Compound  Symmetry  Case  Method  Remark  Excess potential energy ΔE$_{pot}$ over the pristine lattice at the trajectory's highest-energy snapshot [eV]
elemental silicon (Si)  Fd-3m  recoiling Si atom, PKA coordinated by 4 Si, 144-atom supercell, 0 K, recoil direction [-0.6 1 -0.49], 18° from the direction to a bonded neighbor, impact parameter 0.7 Å with the Si atom 2.2 Å ahead, single trajectory, PKA energy 14.3 eV  RPBE on r2SCAN geometries  not checked against measurements  10.58
carborundum (SiC)  P6$_{3}$mc  recoiling Si atom, 4H structure, 0 K, supercell of 192 atoms, struck atom 4-fold coordinated by C on one of the symmetry-distinct sites, initial kinetic energy 24.8 eV, directed ≈3° from [10-10] and 17° from the line to a bonded atom, aimed 0.5 Å wide of the C atom 1.8 Å down the path, one simulation  HSE06 on r2SCAN geometries  not checked against measurements  21.86
germanium (Ge)  Fd-3m  recoiling Ge atom, E$_{PKA}$ = 9.95 eV, single run, coordination 4 Ge, 144-atom box, 0 K, recoil angle ≈3° to [-1-1-1] and 69° to a PKA-to-neighbor bond vector, impact parameter b = 2.1 Å for Ge 4.2 Å ahead  r2SCAN  not checked against measurements  8.68
Si3N4  -  recoiling Si atom, β-Si3N4 structure, bonded to 4 N, 182-atom cell at 0 K, kicked about 3° off [10-10], 51° from pointing at a bonded neighbour, on a line that passes 1.1 Å from the Si atom 2.8 Å ahead, one trajectory after a recoil of 35.7 eV  PBEsol on r2SCAN geometries  not checked against measurements  26.50